DFT results

At the r2SCAN level, the (113) face of lanthanum magnesium germanide LaMg6Ge2 [P4/mmm, #123] shows a work function φ of 3.6 eV.

According to r2SCAN, Au2CdSn intermetallic [P21/m, #11] has an E_form of -0.1 eV atom⁻¹.

At the r2SCAN+rVV10 level, HgCu2GeTe2S2 [C2, #5] shows an E_form of -0.2 eV atom⁻¹.

At the r2SCAN+U+rVV10 level, the (110) face of fairfieldite (Ca2Mn(PO4)2·2H2O) shows a γ_surf of 0.6 J m⁻².